Calculated properties

r2SCAN meta-GGA predicts that Ir-193 Mossbauer data on intermetallic VCr2Ir3 [Cmmm] has a ⟨δ⟩ relative to Ir metal of 1.19 mm/s. r2SCAN meta-GGA predicts that the 193Ir Mössbauer spectrum of CaIrZnGa [Amm2] has a ⟨δ⟩ relative to Ir metal of 0.91 mm/s.